crystal; symmetry; case; theory; result
NiAgCu2; P4mm; -; GGA-PBE; mean atomic volume 13.1 Å³ per atom
NiAu2CdZn4; R-3m; -; GGA-PBEsol; mean atomic volume 14.8 Å³ per atom
GaAlO3; Cm; +3% biaxial strain parallel to (100), zero out-of-plane strain; GGA-PBEsol; "average distance from each atom to its closest neighbor 1.856 Å; minimum first-shell coordination distance d_min of Ga 1.848 Å; longest Ga–X distance (X = first-shell neighbor) 2.116 Å"
TaGe; Fm-3m; cell parameters taken from HfGe; GGA-PBEsol; "average distance from each atom to its closest neighbor 2.690 Å; mean bond length between the Ta site and its 6 nearest neighbours 2.690 Å"